Hg4SiSe6 (130) surface (C222, no. 21) by r²SCAN+rVV10 => surface energy γ 0.3 J m⁻²
Cs2CdGeTe4 (112) surface (C2/c, no. 15) by r²SCAN+rVV10 (remark: perhaps lowered by a distortion) => surface energy γ 0.3 J m⁻²